Computed values

Formula & Space group & System & Theory & Remark & Result \\
\hline
Dy-doped m-Hf$_{0.5}$Zr$_{0.5}$O$_{2}$ (P21/c), 18.8 cat% Dy, with 4.69% compensating O vacancies & - & stress-free, one quasi-random Hf13Zr13Dy6O61 cell & HSE06 & not checked against measurements & shortest lattice parameter of the pseudocubic cell 5.211 Å; second-longest pseudocubic lattice parameter 5.222 Å; pseudocubic long-axis length 5.352 Å \\
IrAl intermetallic & Pm$\bar{3}$m, no. 221 & Al-site vacancy at the (110)-plane antiphase boundary, with a shift of 1/2[1-11], after sliding sideways from the ideal structure & PBEsol on r2SCAN geometries & not checked against measurements; the reference site may not be converged & ΔE$_{seg}$ (site adjacent to the fault plane, nearest position, negative = segregation favored) 1.658 eV; E$_{seg}$ at the most stable site near the fault, negative for binding 0.644 eV \\
amorphous SiO2 with 4.1 OH per nm² & - & reaction Mo(MeCp)(CO)2(NO) → Mo(MeCp)(CO)(NO)* + CO (Mo(MeCp)(CO)2(NO) = dicarbonyl(methylcyclopentadienyl)(nitrosyl)molybdenum), 1.45 nm² cell & r2SCAN+rVV10 & one patch of a glass that a learned potential made; the slab has a lower form & Bader charge of the reacting O atom at the transition state -1.50 e; Bader charge of the reacting Mo atom at the transition state 1.59 e; Bader charge of the reacting C atom at the transition state 1.11 e \\
oxygen-vacancy–nitrogen complex near the amorphous SiO$_{2}$/amorphous InGaZnO$_{4}$ interface (model no. 2) & - & 0.5 Å into the amorphous SiO2 from interface 2 & HISS & one site in one model; not checked against measurements & energy gain on capture of a free N atom (positive if bound) without change of the charge state +1 4.35 eV \\
amorphous In-Zn oxide (In:Zn = 5:1) & - & In atom (neighbours O at 2.05, 2.23, 2.27 and 2.30 Å; nearest metal In at 3.10 Å; 1.74 Å from the defect) with the most spin in its sphere at an O vacancy (charge +1; the missing O was bonded to 3 In and 1 Zn; nearest metals In at 1.7 Å, Zn at 2.4 Å, In at 2.7 Å, In at 2.9 Å and In at 2.9 Å) & HSE06 on r2SCAN geometries & not checked against measurements; a learned potential made the glass; it may ionize in a larger cell; this method's Ga and In couplings were 30 to 70% too small in two measured radicals; the isotropic part lacks core polarization; this form is never the stable one in HSE06 & isotropic hyperfine constant A$_{iso}$ of ¹¹⁵In 4301 MHz; principal ¹¹⁵In hyperfine coupling constant of least magnitude 4244 MHz; ¹¹⁵In A-tensor principal value (middle by absolute value) 4249 MHz; ¹¹⁵In hyperfine interaction along the principal axis of strongest coupling 4412 MHz \\
SiF$_{3}$ on the Si-terminated (10$\bar{1}$2) surface of NbSi$_{2}$ & - & - & rev-vdW-DF2 & - & smallest bond length between Si of the adsorbate and Nb of the surface 2.65 Å; maximum F–Si bond distance in the adsorbate 1.62 Å \\
gas-phase reaction AsMe2(SiMe3) → AsMe2 + SiMe3 & - & - & a collision-limit estimate on CCSD(T)//PBE0-D3(BJ) & not checked against measurements & log10 of an upper bound on the high-pressure rate constant in s⁻¹ at 200 °C -11.7; log10 of an upper bound on the high-pressure rate constant in s⁻¹ at 300 °C -6.4; log10 of an upper bound on the high-pressure rate constant in s⁻¹ at 400 °C -2.6 \\
AlN(0001), with three F for every four top Al atoms & - & etch step *AlF + HF(g) → *AlF-F + H (on 1 N) (HF splitting its H-F bond), at a site with one N that starts bonded to Al at 1.91, Al at 1.91, Al at 1.91 and Al at 1.91 Å, 1.00 nm² cell & rev-vdW-DF2//r2SCAN+rVV10 & not checked against measurements; the polar slab has an unscreened field & adsorption energy ΔE$_{ads}$ of the unreacted species (more negative = more strongly bound) -1.30 eV; relative energy of the product (separated reactants = 0) -0.82 eV \\
clean Ir(111) surface & - & Br atom (in Br2Si; bonded to Si) of reacted SiBr4 (split into Br2Si (on Ir) and 2 × Br (on Ir)), coverage 0.98 per nm² & PBEsol ΔSCF on r2SCAN+rVV10 geometries & not checked against measurements; other products may be lower & Br 3d5/2 core-level shift (CLS) from Br bound to Si in gas-phase SiBr$_{4}$ after conversion to the vacuum scale by adding the adsorbate-free surface's work function -1.76 eV \\
bixbyite In$_{2}$O$_{3}$ & Ia$\bar{3}$, no. 206 & Mg$_{\mathrm{In}}$ defect, charge 0, spin 1/2, on the In site with 6 O at a mean 2.19 Å, about C2 symmetry, nucleus: In with 6 O at 2.12 to 2.24 Å, 4.45 Å from the atom with the most spin, mean of 2 alike & DD-PBE0 on HSE06 geometries & a lower, rearranged state exists & C$_{Q}$(¹¹⁵In) 141 MHz; spin-up minus spin-down electron count in the atom's Voronoi cell 0.000 electrons \\
*C$_{2}$H$_{4}$ → *CH$_{2}$CH + *H on CH*-precovered Ru(0001), 9.8 CH* nm⁻² & - & 1.02 nm² cell & RPBE//rev-vdW-DF2 & any barrier to entering the layer is left out & transition-state energy referenced to the vapor-phase reactant 0.61 eV \\
Li4Ba3Sb4 & Immm & r2SCAN structure, axes a < b < c & LAK & without dispersion, so weakly bound layers or chains may lie too far apart; its Fermi surface is small, so slight doping could change this greatly; it has a gap, or nearly one, in some functional, so may be no metal & areal ballistic conductance for transport normal to the (111) plane 0.00765 ×10¹⁵ S/m² \\